When PbSiCSn (Pmm2) is calculated with GGA-PBE (remark: doubtful), the mean Fermi velocity is 7.486 10⁵ m/s. When tetragonal AgTi$_2$ (I4/mmm, #139) (in the unit cell of Zr$_2$Ag) is calculated with r²SCAN, the mean Fermi velocity is 3.354 10⁵ m/s. We ran LAK on CoNiGeSi (Pmm2) (-1% biaxial strain in the (100) plane) and found that its mean Fermi velocity is 3.085 10⁵ m/s. We ran LDA on rhombohedral BCNbV (R3m, #160) and found that its mean Fermi velocity is 3.777 10⁵ m/s.